Formula  Case  Functional  Remark  IR intensity per cell with the field normal to the surface [km/mol]
bare silicon (001) surface with a 2×1 reconstruction  band of the Si-H stretch of SiH bonded to three Si (one mode per cell) at the reacting site after the step NH3(g) → NH2* + H* (at the two atoms of one dimer (bare Si and bare Si)), cell area 2.4 nm²  r2SCAN+rVV10  not checked against measurements; this method's intensities are noisy on Si and Ge, and weak ones by twofold or more; the product may have lower forms  14
amorphous SiO2 with 4.1 OH per nm²  band of the Si-O stretch of OH bonded to Si (mixed with the Si-O stretch of O bonded to Hf and Si; motion of the slab's own bonds; 2 modes per cell) at the reacting site after the step O-H* + O-Hf(C5H5)(NMe2)2* → (O)2Hf(C5H5)(NMe2)* + HNMe2 (earlier: HfCp(NMe2)3 binds at O-H and loses NMe2 as HNMe2), 1.5 nm² cell  rev-vdW-DF2  not checked against measurements; one small patch, and a learned potential made the glass; the product may have lower forms  3.1